First-principles data

Q: What does r2SCAN+rVV10 give for P-3m1 CaMg2N2(0001) on I-42d CuBSe2(110), fit 2?
A: The work of separation is 0.504 J m-2, the smallest cross-interface atomic separation is 1.87 Å and the interface dipole (ID) is -0.896 eV.

Q: What does r2SCAN+rVV10 with HSE06 band edges give for the chalcopyrite CuAlTe<sub>2</sub>(110)/monoclinic As<sub>2</sub>Te<sub>3</sub>(201) heterojunction?
A: The valence band offset (CuAlTe<sub>2</sub> relative to As<sub>2</sub>Te<sub>3</sub>) is 0.231 eV and the conduction band offset (CuAlTe<sub>2</sub> relative to As<sub>2</sub>Te<sub>3</sub>) is 1.68 eV.

Task: estimate the r2SCAN+rVV10 result for the cubic Pd<sub>3</sub>Sn(100)/tetragonal ZrS(001) interface.
Answer: work of separation 1.99 J m-2, smallest cross-interface atomic separation 2.34 Å and ΔΦ (Pd<sub>3</sub>Sn relative to ZrS) 1.69 eV

Q: What does r2SCAN+rVV10 with HSE06 band edges give for the tetragonal Y<sub>2</sub>Ge<sub>2</sub>O<sub>7</sub>(100)/hexagonal CdSe(10-10) heterojunction?
A: The valence band offset (Y<sub>2</sub>Ge<sub>2</sub>O<sub>7</sub> relative to CdSe) is -3.17 eV and the conduction band offset (Y<sub>2</sub>Ge<sub>2</sub>O<sub>7</sub> relative to CdSe) is 1.20 eV.

Q: What does r2SCAN give for the (10-12) surface of Lu5Ga3 (P63/mcm)?
A: The surface formation energy is 1.2 J m-2.

Q: What does r2SCAN+rVV10 give for the fcc Al(100)/sillenite Bi<sub>12</sub>SiO<sub>20</sub>(110) interface, fit 2 (remark: this method failed a lab check: work of separation)?
A: The work of separation is 1.69 J m-2.

Q: What does r2SCAN+rVV10 with HSE06 band edges give for the tetragonal Ba<sub>4</sub>As<sub>2</sub>O(101)/orthorhombic CsCuO(010) heterojunction, fit 3?
A: The valence band offset (Ba<sub>4</sub>As<sub>2</sub>O relative to CsCuO) is 1.51 eV and the conduction band offset (Ba<sub>4</sub>As<sub>2</sub>O relative to CsCuO) is 0.452 eV.

Q: What does r2SCAN+rVV10 give for the cubic BaO(100)/cubic GaAs(110) interface?
A: The work of separation is 0.331 J m-2, the smallest cross-interface atomic separation is 3.40 Å and the interface dipole (ID) is -0.763 eV.

Q: What does r2SCAN+rVV10 with HSE06 band edges give for P4mm PbTiO3(100) on Fd-3m Ge(110), fit 2?
A: The valence band offset (PbTiO<sub>3</sub> relative to Ge) is -1.91 eV and the conduction band offset (PbTiO<sub>3</sub> relative to Ge) is 0.279 eV.

Task: estimate the r2SCAN result for the (211) surface of Zr6Cu16Al7 (Fm-3m).
Answer: surface formation energy 2.1 J m-2

Task: estimate the r2SCAN+rVV10 result for the β′-NbRu(101)/2H-AgAlO<sub>2</sub>(10-10) interface (remark: this method failed a lab check: work of separation).
Answer: work of separation 2.30 J m-2

Q: What does r2SCAN+rVV10 give for R3m InSe(0001) on I4/mmm Bi2O2Te(101)?
A: The work of separation is 0.297 J m-2, the smallest cross-interface atomic separation is 3.42 Å and the interface dipole (ID) is 0.156 eV.

Q: What does r2SCAN give for Co<sub>4</sub>FeMn<sub>3</sub> (No. 123)?
A: The computed E<sub>gap</sub> is 0.0 eV.

Task: estimate the r2SCAN+rVV10 result for the fcc Pt(100)/orthorhombic RbO(011) interface (remark: this method failed a lab check: work of separation).
Answer: work of separation 0.791 J m-2

Q: What does r2SCAN+rVV10 with HSE06 band edges give for Au(001) on Na2O(110) (antifluorite structure)?
A: The electron injection barrier is 1.70 eV.

Q: What does r2SCAN+rVV10 with HSE06 band edges give for the cubic Ar(110)/trigonal GeO<sub>2</sub>(10-10) heterojunction?
A: The conduction band offset (Ar relative to GeO<sub>2</sub>) is 3.36 eV.

Task: estimate the r2SCAN+rVV10 result for a bilayer with PtO<sub>2</sub> on top of HfS<sub>3</sub>.
Answer: binding energy per unit area 16.6 meV/Å^2, interfacial distance 3.00 Å and interfacial dipole shift 0.165 eV

Task: estimate the r2SCAN+rVV10 result for the fcc Al(100)/rhombohedral AgScO<sub>2</sub>(01-12) interface.
Answer: smallest cross-interface atomic separation 1.78 Å and interface dipole (ID) 1.16 eV

Q: What does r2SCAN+rVV10 give for the hexagonal Ta<sub>5</sub>N<sub>6</sub>(10-10)/orthorhombic Ca<sub>3</sub>VN<sub>3</sub>(100) interface (remark: this method failed a lab check: work of separation)?
A: The work of separation is 2.77 J m-2.

Q: What does r2SCAN+rVV10 give for a bilayer of KF(H<sub>2</sub>O)<sub>2</sub>?
A: The work of separation is 0.778 J m-2, the shear stiffness is 47.2 GPa/nm and the interlayer gap measured between outermost atom centers is 0.321 Å.

Q: What does r2SCAN+rVV10 with HSE06 band edges give for the orthorhombic SnS(100)/trigonal CaZn<sub>2</sub>P<sub>2</sub>(0001) heterojunction?
A: The valence band offset (SnS relative to CaZn<sub>2</sub>P<sub>2</sub>) is -0.598 eV and the conduction band offset (SnS relative to CaZn<sub>2</sub>P<sub>2</sub>) is -0.866 eV.

Task: estimate the r2SCAN+rVV10 with HSE06 band edges result for a bilayer with BN on top of MgAl<sub>2</sub>Se<sub>4</sub> (remark: this method failed a lab check: barrier for holes).
Answer: valence band offset (MgAl<sub>2</sub>Se<sub>4</sub> relative to BN) 1.37 eV

Task: estimate the r2SCAN+rVV10 result for the pyrochlore Gd<sub>2</sub>Ti<sub>2</sub>O<sub>7</sub>(100)/orthorhombic Si<sub>2</sub>N<sub>2</sub>O(110) interface.
Answer: work of separation 1.58 J m-2, smallest cross-interface atomic separation 1.60 Å and interface dipole (ID) -0.400 eV

Task: estimate the r2SCAN+rVV10 result for the fcc Rh(100)/M'-GdTaO<sub>4</sub>(001) interface.
Answer: smallest cross-interface atomic separation 2.04 Å and interface dipole (ID) 0.599 eV

Task: estimate the r2SCAN+rVV10 with HSE06 band edges result for R-3m Sb2Te3(0001) on Pmn21 Ag3PS4(010).
Answer: valence band offset (Sb<sub>2</sub>Te<sub>3</sub> relative to Ag<sub>3</sub>PS<sub>4</sub>) 0.867 eV and conduction band offset (Sb<sub>2</sub>Te<sub>3</sub> relative to Ag<sub>3</sub>PS<sub>4</sub>) -1.22 eV

Task: estimate the r2SCAN+rVV10 result for the monoclinic In<sub>6</sub>S<sub>7</sub>(100)/cubic ZnSe(110) interface.
Answer: work of separation 0.580 J m-2, smallest cross-interface atomic separation 2.28 Å and interface dipole (ID) -0.0853 eV

Q: What does r2SCAN+rVV10 give for the L12 NbIr<sub>3</sub>(110)/monoclinic Cu<sub>2</sub>GeSe<sub>3</sub>(010) interface (remark: this method failed a lab check: work of separation)?
A: The work of separation is 2.94 J m-2.

Q: What does r2SCAN+rVV10 give for the cubic K<sub>2</sub>Pt(111)/rhombohedral MgPSe<sub>3</sub>(0001) interface?
A: The work of separation is 0.243 J m-2, the smallest cross-interface atomic separation is 3.28 Å and the interface dipole (ID) is -0.911 eV.

Q: What does r2SCAN give for HfRh<sub>2</sub>Si (No. 63)?
A: The mass per unit volume is 11.33 g/cc, the decomposition energy (negative if stable) is 20 meV atom⁻¹, the energy of cohesion is 6.51 eV/atom and the DOS at E<sub>F</sub> is 0.53 per eV per atom.

Q: What does r2SCAN give for Ga<sub>3</sub>Hf<sub>2</sub>Ni (No. 8)?
A: The modulus of elasticity in shear is 76 GPa and the Young's modulus E is 193 GPa.

Q: What does r2SCAN+rVV10 give for a bilayer with PtSe<sub>2</sub> on top of Mo<sub>0.5</sub>W<sub>0.5</sub>Se<sub>2</sub>?
A: The binding energy per unit area is 15.9 meV/Å^2, the interfacial distance is 3.50 Å and the interfacial dipole shift is 0.0545 eV.

Task: estimate the r2SCAN+rVV10 with HSE06 band edges result for a bcc W(100) contact on SiO<sub>2</sub>(001) [I-42d] (remark: this method failed a lab check: a barrier's change between two metals on one substrate).
Answer: electron injection barrier 2.92 eV and hole injection barrier 4.91 eV
Experiment gives W on SiO2 (amorphous) a Schottky barrier for electrons of 3.6 eV (film).